| crystal | symmetry | system | theory | remark | result |
|---|---|---|---|---|---|
| amorphous In-Ga-Zn oxide (In:Ga:Zn = 5:1:3) | - | Zn atom (bonded to 3 O and 1 H; to 4 O without the defect; 1.66 Å from the defect) at interstitial H (charge -1; as H on metal; nearest metals Zn at 1.6 Å, Zn at 1.7 Å, Zn at 2.9 Å, In at 2.9 Å and Ga at 3.0 Å) | r2SCAN | such values missed their lab check; a learned potential made the glass; usually not the lowest form at this charge; the sign means little, as η is near 1 | zinc-67 quadrupolar coupling C_Q -17.0 MHz; ηQ 0.96 |
| (11-20)-oriented α-AlF3 | - | reaction Al* + 3 F* + SiH4(g) → Al vacancy + AlHF2(g) + SiH3F(g) at a top Al atom (originally bonded to 5 F), surface area of 1.39 nm² per cell | ωB97M-V//r²SCAN+rVV10 | r2SCAN+rVV10 missed its lab check on which materials etch | overall ΔE per removed atom 4.46 eV |
| amorphous SiO2 with 4.1 OH/nm² | - | reaction OH* + CF3COOH → O2CCF3* + H2O (surface group's replacement), A = 1.45 nm² per surface cell | transition-state theory on rev-vdW-DF2//r²SCAN+rVV10 | not checked against measurements; one patch of a glass that a learned potential made | lg(r/s⁻¹) per free surface site, gas → TS, 1 Torr, 100 °C -3.6; lg(r/s⁻¹) per free surface site, gas → TS, 1 Torr, 200 °C -3.1; lg(r/s⁻¹) per free surface site, gas → TS, 1 Torr, 300 °C -2.7; lg(r/s⁻¹) per free surface site, gas → TS, 1 Torr, 400 °C -2.4; log10 of the rate constant in s⁻¹ from the adsorbed state at 100 °C -2.9; log10 of the rate constant in s⁻¹ from the adsorbed state at 200 °C 0.1 |
| Ti(N(CH3)2)2(C2H4)Cl adsorbed on Al-terminated γ-TiAl(110) | - | - | rev-vdW-DF2 | - | q_ads (Bader) -1.70 e; adsorption-induced work function change at a coverage of one adsorbate per 1.83 nm² -0.15 eV; upper end of the adsorbate's harmonic vibrational spectrum 3088 cm-1 |
| amorphous In-Ga-Zn oxide (In:Ga:Zn = 3:1:2) | - | Zn atom (bonded to 4 O; 2.97 Å from the defect) at interstitial H (charge +1; as a hydroxyl; nearest metals Zn at 2.2 Å, Ga at 2.5 Å, In at 2.6 Å, In at 2.9 Å and In at 2.9 Å) | r2SCAN | not checked against measurements; a learned potential made the glass; without the cell's charged background, about 0.2 eV higher per unit of positive charge; with the core hole its sign may differ | initial-state ΔBE(Zn 1s) vs. the Zn mean in the defect-free film 0.28 eV; initial-state zinc 1s core-electron binding energy minus that of the same atom without the defect 0.31 eV |
| Al3Ti | I4/mmm | free-standing 0.79 nm diameter [100] nanowire, D022 structure, 12 atoms per repeat, as Al9Ti3 | PBEsol on rescaled r²SCAN geometries | this method missed its lab check on elements' work functions | workfunction ϕ 3.84 eV |
| a free-standing (001) film of 6 cation layers cut from polar orthorhombic (Pca21) HfO2 | - | polar axis c, 1×2 cell, with 2 × (OH⁻ added on the positive face and H⁺ added on the negative face), doped with 1 Si for Hf per 52 Å² cell, dopants in the outermost cation layer at the polarization's negative face | r²SCAN on r²SCAN+rVV10 geometries | not checked against measurements; includes a lasting rearrangement of the host; sensitive to the arrangement of H | ΔE_vac(doped) − ΔE_vac(undoped) with ΔE_vac taken as positive minus negative polar face -1.49 eV |
| hydroxylated monoclinic HfO2 (-111) facet with 2.3 terminal OH and 2.3 μ-OH groups per nm² | - | Cl atom (bonded to Hf of the surface; accepting an H bond from O) of reacted Si(nPr)Cl3 (split into C3H7Cl2Si (on Hf and O) and Cl (on Hf)), adsorbed at an areal density of 0.76/nm² | PBEsol ΔSCF on r²SCAN+rVV10 geometries | its lab check passed, but had no case like this; other products may be lower | Cl 2p3/2 core-electron binding energy (CEBE) from the adsorbate-free substrate's vacuum level on a scale anchored to one measured line 202.91 eV |
| bare C54-TiSi2(001) | - | inhibitor layer of pyridine (bound by pyridine → C5H4N* + H*), 1.57 nm² cell, 0.6 molecules per nm² | r²SCAN+rVV10 | the slab has a lower form | average C-Ti bond length to the surface 2.63 Å; average C-Si bond length to the surface 1.87 Å; average N-Ti bond length to the surface 2.18 Å; average Bader charge on each molecule's largest adsorbed fragment -1.04 e; Δμ per cell vs. the uninhibited surface (positive for positive end outward) 0.30 e Å |
| interstitial In atom in amorphous hydrogenated silicon carbonitride, a-SiCN:H, containing 39 at.% H | - | most stable site in each amorphous cell, cell-averaged | r²SCAN+rVV10 on r²SCAN geometries | not checked against measurements; the glass is a bond-switching model; charge or spin leaves the guest in some cells; inside a band | ε(+3/+2) − Ev -0.64 eV; ε(+2/+1) − Ev -0.54 eV |
| ZrO2 (Pca2₁) doped with Te at 3.12% of the cation sublattice | - | no applied stress, one SQS realization with cell contents Zr31TeO64 | r²SCAN+rVV10 | - | mean atomic charge of Te from Bader analysis 2.48 e; mean atomic charge of Zr from Bader analysis 2.69 e; mean atomic charge of O from Bader analysis -1.34 e |
| intermetallic Zr5AgPb3 | P63/mcm | at the r2SCAN equilibrium geometry | LAK | - | ρλ along the a axis at constant λ 45.2 ×10⁻¹⁶ Ω m²; ρλ along the c axis at constant λ 11.6 ×10⁻¹⁶ Ω m²; ρλ product (constant mean free path, from the direction-averaged conductivity) 23.0 ×10⁻¹⁶ Ω m² |
| SiC | P63mc | 4H, compression ∥ [0001], uniaxial stress condition | r2SCAN | - | transverse strain along [2-1-10] at 0.8% compressive strain 0.1 %; transverse strain along [2-1-10] at 2% compressive strain 0.2 %; transverse strain along [2-1-10] at 4% compressive strain 0.4 %; transverse strain along [2-1-10] at 6% compressive strain 0.6 %; transverse strain along [2-1-10] at 8% compressive strain 0.9 %; transverse strain along [2-1-10] at 10% compressive strain 1.3 % |
| wurtzite AlN doped with Hf (6.25% of cation sites), charge-compensated by cation vacancies (2.08% of cation sites) | - | stress-free, Al44Hf3N48 SQS supercell, one configuration, monodomain | r2SCAN | the same calculation in r2SCAN+rVV10 missed its lab check | piezoelectric modulus d33 6.7 pm/V; piezoelectric modulus d31 -2.5 pm/V; piezoelectric modulus d15 -2.7 pm/V; d33,f (clamped film, along c) 5.01 pm/V |
| gaseous cyclopentanone⁺ | - | doublet, cation of: cyclopentanone | ωB97X-D3(BJ) | - | O partial atomic charge (Hirshfeld) 0.07 e; Hirshfeld charge of the C atom with no attached H 0.27 e; least positive Hirshfeld partial charge among the CH2 groups 0.12 e; max. signed Hirshfeld charge on one CH2 group 0.22 e; Hirshfeld spin density on O 0.59; Hirshfeld spin on the C not bound to H 0.07 |
| a free-standing (010) film of 6 cation layers cut from polar orthorhombic (Pca21) ZrO2 | - | polar axis c, with 2 NH3 taken up on each face per 27 Å² cell | HSE06 on r²SCAN+rVV10 geometries | not checked against measurements; sensitive to the arrangement of H; the k-mesh can miss a band edge | mean IE of the two faces 5.51 eV; EA (average of both surfaces) 0.65 eV; calculated VBM–CBM gap (counting any surface states) 4.87 eV |